Computed values

Formula	Symmetry	Method	Result
YGa₂	P6/mmm	DFT (r2SCAN)	electrical resistivity of a square nanowire 8 nm wide at 300 K (r2SCAN) 37.7 micro-ohm cm
Rb3Mg3H2F7	Pmmm	r2SCAN+rVV10	net magnetic moment μ 0.00 μB per atom